First-principles data

| Formula | Symmetry | System | measured | Method | Remark | Result |
|---|---|---|---|---|---|---|
| diopside (CaMgSi2O6) | C2/c | - | - | HSE06 | - | calculated smallest direct gap 7.01 eV; calculated E$_g$ (with SOC) 7.01 eV |
| CsPrS$_4$Ti | P2$_1$/m | - | - | r²SCAN+rVV10 | 4f levels left out | energy above the hull (EAH) 11 meV/atom; density 3.68 g/cm3 |
| FeMg$_2$NbO$_6$ | R3 | - | - | r²SCAN+U | - | DOS effective mass m$_d$* of the conduction band 21 mₑ; effective conduction band density of states (300 K) 2.4e+21 cm⁻³; CB1–CB2 separation within the CBM spin channel 0.01 eV; hole effective mass 4.3 mₑ; DOS effective mass m*$_{DOS}$ (holes) 4.9 mₑ; N$_v$ at 300 K 2.7e+20 cm⁻³ |
| Ag$_3$As$_2$O$_8$ | P2$_1$/c | - | - | r²SCAN | - | EFG tensor eigenvalue V$_{zz}$ for As -6.34 ×10²¹ V/m²; η$_Q$(As) 0.61; magnitude of the As quadrupole coupling constant 47.7 MHz; highest NQR transition frequency for As 25.3 MHz |
| LiUO2(PO4)·4H2O | P4/n | - | - | r²SCAN+rVV10 shifted to the HSE06 gap | - | ordinary refractive index at 589 nm 1.59; refractive index along the c axis at 589 nm 1.68 |
| CaCl$_5$InMn | C2/c | - | - | r²SCAN+U+rVV10 | - | DOS effective mass m$_d$* of the conduction band 3.3 mₑ; effective conduction band density of states (300 K) 1.5e+20 cm⁻³; CB1–CB2 separation within the CBM spin channel 0.20 eV; hole effective mass 2.3 mₑ; DOS effective mass m*$_{DOS}$ (holes) 2.4 mₑ; N$_v$ at 300 K 9.4e+19 cm⁻³ |
| BiErS$_4$Tl$_2$ | P2/m | - | - | r²SCAN+rVV10 | - | Bi 6p electron count per atom (filled states) 2.1; S 3p electron count per atom (filled states) 4.7; mean energy of the filled sulfur 3p states measured from the valence band edge -2.55 eV |
| ordered ZnTe$_{0.8}$S$_{0.2}$ | Imm2 | - | - | r²SCAN+rVV10 | - | VB1–VB2 splitting 0.22 eV |
| Sr3ZnRu2O9 | P21/c | - | - | r²SCAN | - | energy offset ΔE to the next same-spin valence band 0.00 eV |
| Ni$_3$Si | I4/mmm | - | - | r²SCAN | - | Ni 3d electron count per atom (filled states) 8.9; barycentre of the filled part of the Ni 3d band referenced to the Fermi energy -2.17 eV; Si 3p electron count per atom (filled states) 3.1; barycentre of the filled part of the Si 3p band referenced to the Fermi energy -5.07 eV |
| BiInS$_2$ | P2 | - | - | r²SCAN+rVV10 | - | mean imaginary part of the interband dielectric function from 800 to 2500 nm 11 |
| In$_2$Mg$_3$Sc$_3$ | Pmmm | - | - | r²SCAN | - | ρλ along the worst axis 20.8 ×10⁻¹⁶ Ω m²; spin polarization P of the electric current -13 % |
| AgF$_4$Y | P4/mmm | - | - | r²SCAN | - | mean atoms-in-molecules (AIM) basin volume for Ag 19.2 Å3; mean atoms-in-molecules (AIM) basin volume for Y 12.0 Å3; mean atoms-in-molecules (AIM) basin volume for F 13.5 Å3 |
| tetragonal scheelite BiO$_4$V | - | - | BiO4V (C2/c): bulk modulus = 150 GPa | r²SCAN | - | bulk modulus B 137 GPa |
| GaIrS | Pmn2$_1$ | 193Ir Mössbauer spectrum | - | r²SCAN | - | Ir Mössbauer shift δ (w.r.t. Ir metal) -0.55 mm/s |
| FePtSn$_2$Ta$_2$ | I-42d | - | - | r²SCAN | - | ΔE$_f$ -0.31 eV per atom |